Q: What does DFT (PBEsol) give for AlIn3N2As2 in No. 6 (-2.25% strain along [100], no Poisson relaxation)?
A: The ⟨dNN⟩ is 2.171 angstrom, the shortest Al nearest-neighbour distance is 1.869 angstrom and the longest center-to-vertex distance in the Al coordination polyhedron is 2.009 angstrom.

Q: What does DFT (PBE) give for Na2YAuCl6 in Fm-3m?
A: The atomic volume is 30.1 Å³/atom.

Task: estimate the DFT-LDA result for Na2CO3 in C2/m (-1.5% biaxial strain in the (001) plane).
Answer: electron effective mass 0.62 m₀

Task: estimate the DFT (PBEsol) result for MnNiF4 in No. 65.
Answer: longest center-to-vertex distance in the Ni coordination polyhedron 2.033 angstrom

Q: What does PET-OMAD-S (machine-learned potential) give for potassium hexachlorotungstate(IV) (K2WCl6) in No. 225?
A: The atomic volume is 25.1 Å³/atom.

Task: estimate the DFT (PBE) result for titanium disilicide (TiSi2) in No. 225.
Answer: density of electronic states g(E) within roughly 0.2 eV on either side of the Fermi level 1.063 states/eV per atom, Fermi velocity averaged over the Fermi surface 3.720 10⁵ m/s, spin polarization near the Fermi level 15.75 % and maximum site-projected spin moment 0.229 μB

Q: What does DFT (PBEsol) give for NbBGe2 in No. 160 (15 GPa)?
A: The volume strain εV is -9.219 %.

Q: What does TPSS give for CuSbF4 in No. 166 (remark: doubtful)?
A: The directionally averaged hole effective mass (harmonic mean) is 6.555 m₀.